Calculated properties

According to DFT-PBEsol, rhombohedral AuAg (space group R3̄m, #166) has a formation enthalpy of -0.05 eV/atom. When Ag0.5Au0.5 (alloy, Fm-3m) is measured, the formation enthalpy is -0.95 kcal/mol (solid solution).